Formula  System  Method  Shortest O–Ru bond length between adsorbate and surface [Å]  Length of the C–H bond in the adsorbed state [Å]  r(C–C) within the adsorbate [Å]  Length of the C–O bond in the adsorbed state [Å]
CH3CH2O adsorbed on Ru(0001) precovered with 0.6 cymene per nm²  1.59 nm² cell, cymene: p-cymene  rev-vdW-DF2  2.14  1.10  1.51  1.45